First-principles data

Crystal; Symmetry; Case; Method; Remark; Result
Heusler Cu2HfAl; Fm-3m; r2SCAN structure; r2SCAN + SOC + Boltzmann transport with a constant mean free path; the same calculation in r2SCAN missed its lab check; ordinary Hall coefficient for ω_cτ ≪ 1 at 295 K (R_H < 0 for electrons) -2.25 ×10⁻¹⁰ m³/C
N2 as a molecular interstitial in an amorphous oxide with cation composition In:Ga = 2:1; -; q = 0, N2 molecule with no N–metal bonds; r²SCAN; a learned potential made the glass; "N–N bond distance 1.098 Å; highest harmonic vibrational frequency of the defect atoms (host fixed) 2323 cm-1; average Bader charge of those N atoms -0.08 e"
CHNH2* → CHNH* + H* on Si/Ti-terminated Ti5Si3(0001); -; -; harmonic transition-state theory on RPBE//rev-vdW-DF2; "the program warned about an electronic state; its magnetic state may differ from rev-vdW-DF2's"; "log10 k_fwd (s⁻¹) at 200 °C 1.0; log10 k_fwd (s⁻¹) at 300 °C 3.1; log10 k_fwd (s⁻¹) at 400 °C 4.6"
a Si dangling bond (backed by three Si) near the interface of Al2O3 on Si(001); -; 0.9 Å into the Si from interface 1, the upper (001) face of Si against Al2O3, total charge 0, reaction: Si• + H2 → Si-H + H; r²SCAN; "one path at one site in one model; the bonds that change differ from those named; the released atom ends up bonded, not free; the same calculation in HSE06 missed its lab check"; "initial-state energy relative to the isolated neutral dangling bond and gas-phase H2 0.33 eV; relative energy of the transition state (zero: separated neutral dangling bond and H2 gas molecule) 1.27 eV; E_FS relative to neutral DB + H2(g) -0.25 eV; reaction energy at infinite separation of reactants and products 1.51 eV"
gas-phase dissociative ionization e⁻ + IrCp(PF3) → IrCp⁺ + PF3 + 2 e⁻; -; -; PBE0-D3(BJ)//ωB97X-D3(BJ); "not checked against measurements; a ground state's spin is unsure"; thermochemical onset at 0 K 9.39 eV
freestanding ZrO2 membrane with (101) faces and 8 cation layers, derived from the polar oIII polymorph (Pca2_1); -; polar axis c, in-plane lattice relaxed, with areas as cut, with 1 × (OH⁻ added on the positive face and H⁺ added on the negative face) per 37 Å² cell; r2SCAN+rVV10; not checked against measurements; "lower principal in-plane strain from the bulk's lattice (positive if tensile) -2.86 %; higher principal in-plane strain from the bulk's lattice (positive if tensile) 0.90 %; energy gained by relaxing the in-plane lattice 22.7 meV per cation"
one Na atom on free-standing monolayer 1H-WS2 with two neighbouring empty S columns; -; -; RPBE on r2SCAN+rVV10 geometries; the same calculation in r2SCAN+rVV10 missed its lab check; "E_sheet + E_free atom − E_sheet+atom at the most stable site 2.00 eV; transition-state energy relative to the isolated atom, for passage through the sheet 3.12 eV; energy of the most strongly bound site measured from the adatom state on the pristine sheet -1.59 eV; energy difference between the penetration transition state and an adatom on the pristine sheet, positive if the transition state is higher 3.53 eV"
second intermediate in the aqueous cleavage of the Si-Si bond of SiH(OH)-SiH2 in the ring SiH(OH)(SiH2)4 (a cluster model of amorphous silicon) by HF2⁻; -; "3 further explicit waters, etchant at 1 mol/L, associative path; at this point: with the bond broken and a new group on the center"; B3LYP-D4/C-PCM; -; "distance between the central Si and the leaving Si 4.156 Å; new Si–F bond length 1.640 Å; entering group–reaction centre–leaving group bond angle 159 °"
amorphous InGaZnO4 generated with a cooling rate of 3 K/ps; -; O atom (bonded to 1 In and 2 Ga at 1.85 to 2.10 Å), sample 5, generated by quenching, no defect introduced; HSE06 on r2SCAN geometries; "such values missed their lab check; a learned potential made the glass"; ¹⁷O quadrupole coupling constant (C_Q) 3.31 MHz
anatase (titanium dioxide); -; H_i-F_O complex, charge state +2; r²SCAN; -; "Bader charge of one O atom 2.0 Å from the defect center -1.33 e; Bader charge of one O atom 2.1 Å from the defect center -1.18 e; Bader charge of one O atom 2.2 Å from the defect center -1.18 e; ⟨q_Bader⟩ over 2 Ti atoms at 2.4 Å from the defect centre 2.33 e; Bader charge of one O atom 2.7 Å from the defect center -1.18 e; ⟨q_Bader⟩ over 2 Ti atoms at 2.9 Å from the defect centre 2.32 e"
amorphous-phase HfF4; -; reaction Hf* + 4 F* + 2 NH3(g) → Hf vacancy + HfF4(NH3)2(g) at a top Hf atom (originally bonded to 6 F), in-plane supercell area: 1.39 nm2; RPBE//r2SCAN+rVV10; "not checked against measurements; one site of one small amorphous model"; ΔE_rxn per atom removed (overall reaction) -0.53 eV
InBr⁻ formation by electron attachment to gas-phase InBr2 with loss of a neutral bromine atom; -; -; B2GP-PLYP-D3(BJ)//ωB97X-D3(BJ); not checked against measurements; thermochemical onset at 0 K 0.89 eV
amorphous phase of As2Se3; -; reaction As-As + H2O → As-OH + H-As of one molecule with one As-As bond, at one 2.57 Å bond picked as typical, with the attacked As bonded to 2 Se and 1 As, and the leaving As to 2 Se and 1 As at angles of 96° and 97° to the bond; r2SCAN+rVV10; "this method missed its lab check on reaction energies; a learned potential made the glass"; "Gibbs free energy of reaction at 25 °C with each gas at 1 bar 1.15 eV; Gibbs free energy of reaction at 400 °C with each gas at 1 bar 1.76 eV; Gibbs free energy of reaction at 900 °C with each gas at 1 bar 2.53 eV"
amorphous SiO2 surface with an OH density of 4.1 nm⁻²; -; "reaction O-H* + Mo(NtBu)2(NMe2)2 → O-Mo(NtBu)2(NMe2)* + HNMe2 (Mo(NtBu)2(NMe2)2 = bis(tert-butylimido)bis(dimethylamido)molybdenum) at a full inhibitor layer of trimethoxy(propyl)silane (bound by Si(nPr)(OMe)3 + H* → SiC5H13O2* + CH4O; 2.8 per nm²), 1.45 nm² periodic slab model"; optB88-vdW//r2SCAN+rVV10; "not checked against measurements; from a constrained structure, not a true saddle; one patch of a glass that a learned potential made; the slab has a lower form"; "apparent barrier (transition state vs. separated reactants) 4.17 eV; activation barrier relative to the adsorbed state 5.28 eV"
gas-phase ligand exchange Pt(acac)2 + AlCl3 → Pt(acac)Cl + Al(acac)Cl2; -; acac: acetylacetonate; PBE0-D3(BJ)//ωB97X-D3(BJ); not checked against measurements; ΔH of reaction at 298 K -22.2 kJ/mol
isolated Ru adatom on a pseudomorphic Ir monolayer on Rh(111); -; -; r2SCAN+rVV10; "this method missed its lab check on metal adatoms; the program warned about an electronic state; functionals disagree on its spin; the slab's magnetism may be an artefact; the added element's arrangement is assumed"; E_ads (vs. isolated atom, negative = bound) -5.011 eV